Simulation summary

Crystal, Space group, Functional, Remark, Orientationally averaged effective hole mass (harmonic average) [m_e]
Rb2SnBr2I2, I4/mmm, AM05, -, 0.151
CaSnCl4, C2/m, DFT (LDA), doubtful, 1.069
hexagonal tungsten trioxide, P6/mmm, MS-PBEl, doubtful, 1.846
KRhGeS4, Imma, DFT-PBEsol, doubtful, 1.577